DFT results

Within r²SCAN, CdCu2SiSeS3 (space group Cm) (temperature: 300 K) is found to have a frequency ω at which the normalized cumulative κ_L of 100 nm grains reaches 50% of 40 cm^-1 and a frequency ω at which the normalized cumulative κ_L of 100 nm grains reaches 90% of 79 cm^-1.

NdLiP4O12 (space group C2/c) (temperature: 600 K) was studied in r²SCAN, where its median mean free path of heat-carrying phonons equals 14 nm, its median group velocity of heat-carrying phonons equals 3.0 km s⁻¹ and its median lifetime of the phonons responsible for heat conduction equals 3.9 ps.

Within r²SCAN+rVV10, Ca2BrClF2 (space group P4mm) (temperature: 300 K) is found to have a κ_L of 3.4 W/m-K, a k_L (no isotope scattering) of 3.5 W/m-K, a lattice thermal conductivity of a polycrystal with 100 nm grains of 2.9 W/m-K, a lattice thermal diffusivity of 1.7 mm²/s, a ρc_v of 2.07 MJ/(m³ K) and a heat-capacity-weighted mean anharmonic linewidth relative to frequency (%) of 2.5.

Within r²SCAN, orthorhombic ZrCaO3 is found to have a single-axis rms displacement u_rms (Ca, 298 K) of 0.086 Å, a single-axis rms displacement u_rms (Zr, 298 K) of 0.059 Å and a single-axis rms displacement u_rms (O, 298 K) of 0.085 Å.